DFT results

Compound, Space group, Case, Functional, Ionization energy [eV]
(1 0 0) Li3RhH6 surface, No. 62, "outermost layer Li, subsurface LiH2, from the bulk band edges", DFT-HSE06, 6.08
(0 1 1) Gd3NbO7 surface, No. 20, "outermost layer O, subsurface O and O, from the bulk band edges", DFT-r2SCAN, 6.28
(1 -1 1) ordered Hf0.5Zr0.5O2 surface, No. 2, "outermost layer O, subsurface O and O, from the bulk band edges", DFT-r2SCAN, 7.15
(1 0 1) melilite-type Na2ZnV2O7 surface, -, "outermost layer O (out of 3 O), subsurface Na, 2 O (out of 3 O) and V, from the bulk band edges", DFT-HSE06, 8.64
triclinic CuWO4, P-1, "(001) surface, ending in O over CuO, from the bulk band edges", DFT-HSE06, 8.12
(1 1 0) Sc2Si9B36C surface, No. 8, "outermost layer SiB2, subsurface 2 B, from the bulk band edges", DFT-r2SCAN, 5.41
(01-120) ZnIn4P4S surface, No. 160, "outermost layer ZnIn4P4S, subsurface ZnIn4P4S, from the bulk band edges", DFT-HSE06, 5.36
(1 1 0) Bi2MoO6 surface, No. 64, "outermost layer O, subsurface Bi, O and MoO2, from the bulk band edges", DFT-r2SCAN, 7.00
K6Na3AlSb4, P63/mmc, "(10-10) surface, ending in 4 K over 2 Na, from the bulk band edges", r2SCAN+rVV10, 2.35
Ca4HfN4, P-1, "(01-1) surface, ending in Ca over N, from the bulk band edges", DFT-HSE06, 2.79
SrYScTe4, P2/m, "(001) surface, ending in half a plane of Sr over 2 Te, from the bulk band edges", r2SCAN+rVV10, 2.59
(1 1 0) CrTiWO6 surface, No. 102, "outermost layer O (out of 3 O), subsurface 2 O (out of 3 O) and Cr2Ti2W2O6, from the bulk band edges", r2SCAN+U, 6.44